Simulation summary

HSE06 on r2SCAN geometries predicts that an O atom (bonded to 1 Ga and 3 Zn at 1.87 to 2.07 Å) in low-density a-InGaZnO₄ model with ρ = 5.53 g·cm⁻³ (pristine structure from quench run 7) (remark: such values missed their lab check; a learned potential made the glass) has a C_Q(¹⁷O) of -3.05 MHz.